chlorine substituting for oxygen in amorphous InGaZnO4, charge +1, as a chloride ion, with Cl bonded to Zn at 2.36 Å, Ga at 2.50 Å, In at 2.65 Å, In at 2.79 Å by DFT (r2SCAN) (remark: a learned potential made the glass) => highest harmonic wavenumber of the defect's atoms, with the host held 296 cm-1, Bader charge of that Cl -0.68 e